We ran DFT-r2SCAN on TaV (space group No. 65) and found that its K_0 is 169 GPa. We ran DFT-r2SCAN on Bi (space group No. 191) and found that its density is 10.47 g/cm^3, its cohesive energy is 2.16 eV atom⁻¹ and its electronic density of states at the Fermi level N(E_F) is 0.557 per eV per atom. Experimentally, Bi (A7, R-3m) has a density of 9.79 g/cm³ (298 K). Experimentally, Bi (R-3m) has a cohesive energy of 2.15 eV per atom. We ran DFT-r2SCAN on Ti₂Ga₂Al (space group No. 83) and found that its K_0 is 120 GPa. We ran DFT-r2SCAN on a (112̄0)-oriented FeCo₃Al₂ surface (space group No. 164) and found that its surface energy γ is 2.43 J/m^2. We ran r2SCAN+rVV10 on ZrTiAs (space group No. 62) (without spin polarization) and found that its density is 6.75 g/cm^3, its cohesive energy is 5.77 eV atom⁻¹ and its electronic density of states at the Fermi level N(E_F) is 0.839 per eV per atom. We ran r2SCAN+rVV10 on a (001)-oriented PbHfS₃ surface (space group No. 62) and found that its E_vac − E_VBM is 5.84 eV. We ran DFT-r2SCAN on a (112̄3)-oriented SrY₂O surface (space group No. 166) and found that its surface energy γ is 0.52 J/m^2. We ran DFT-r2SCAN on ScRhAl₅ (space group No. 123) and found that its cell volume per atom is 16.9 Å³ per atom. When Cr₈Rh (space group No. 139) is calculated with DFT-r2SCAN, the density is 7.25 g/cm^3, the E_compound − E_competing phases is 54 meV atom⁻¹, the cohesive energy is 3.68 eV atom⁻¹ and the electronic density of states at the Fermi level N(E_F) is 0.64 per eV per atom. When TaMn₃ (space group No. 225) is calculated with DFT-r2SCAN, the highest magnetic moment on any atom is 3.83 μ_B, the net magnetization is 0.23 T, the absolute DOS spin polarization at E_F is 3 % and the lowest energy among non-FM spin configurations, referenced to FM is -61 meV per magnetic atom. We ran DFT-r2SCAN on a (111)-oriented Nb₄WSi₃ surface (space group No. 140) and found that its surface energy γ is 2.59 J/m^2. When BaSrInNbO₆ (space group No. 216) is calculated with DFT-r2SCAN, the E_f is -2.88 eV atom⁻¹. We ran DFT-r2SCAN on HfRuGe (space group No. 189) and found that its density is 12.06 g/cm^3, its E_compound − E_competing phases is 21 meV atom⁻¹, its cohesive energy is 6.34 eV atom⁻¹ and its electronic density of states at the Fermi level N(E_F) is 0.36 per eV per atom. We ran DFT-r2SCAN on AgBiCl4 (space group C2/c) and found that its K_0 is 8 GPa. When a (001)-oriented TlCdCl₃ surface (space group No. 62) is calculated with r2SCAN+rVV10, the E_vac − E_VBM is 6.63 eV. We ran DFT-r2SCAN on Dy₅Tl₃ (space group No. 193) and found that its density is 10.26 g/cm^3, its E_compound − E_competing phases is 14 meV atom⁻¹ and its electronic density of states at the Fermi level N(E_F) is 1.07 per eV per atom. When Tl8Ti8W7SeO40F8 (space group C2) is calculated with r2SCANh, the E_f is -2.46 eV atom⁻¹. When a (0001)-oriented Co₃Al₄ surface (space group No. 166) is calculated with RPBE, the E_ad of C using RPBE is 2.548 eV, the E_ads of CH₃ (RPBE) is 0.57 eV and the RPBE adsorption energy difference ΔE_C − ΔE_CH₃ is 1.97 eV. When In₃AlO₆ (space group No. 148) is calculated with DFT-r2SCAN, the cell volume per atom is 11.8 Å³ per atom. When a (101̄1)-oriented TiO surface (space group No. 189) is calculated with DFT-r2SCAN, the CO adsorption energy using the regularized-restored SCAN (r²SCAN) functional is -2.422 eV. When a (010)-oriented Sr₁₆GeSi₇O₃₂ surface (space group No. 1) is calculated with DFT-r2SCAN, the surface energy γ is 0.86 J/m^2. We ran DFT-HSE06 on RbP3O8 (space group Pc) and found that its theoretical energy band gap is 6.91 eV. When a (101̄1)-oriented Zr₈Ga₄CN₃ surface (space group No. 164) is calculated with DFT-r2SCAN, the surface energy γ is 1.75 J/m^2. When Ra₅Ga₆O₁₄ (space group No. 36) is calculated with DFT-HSE06, the theoretical energy band gap is 4.02 eV.